Calculated properties

## amorphous Si3N4 with 4.3×10¹⁴ cm⁻² NH2 and 4.3×10¹⁴ cm⁻² NH, reaction N-H* + Ru(EtCp)2 → N-Ru(EtCp)* + EtCpH (Ru(EtCp)2 = bis(ethylcyclopentadienyl)ruthenium) at a full inhibitor layer of benzotriazole (bound by benzotriazole + NH2* → C6H4N3* + NH3; 3.4 per nm²), less one molecule per cell,, 1.16 nm² cell, gas at 10 Pa
transition-state theory on optB88-vdW//r2SCAN+rVV10 results
remark: not checked against measurements; its edge-sharing tetrahedra may be unusually reactive; one patch of a glass that a learned potential made; the slab has a lower form; with estimated vibrations
log10(net TOF / s⁻¹) at 150 °C, without competing reactions: -19.6
log10(net TOF / s⁻¹) at 250 °C, without competing reactions: -15.3
log10(net TOF / s⁻¹) at 350 °C, without competing reactions: -13.1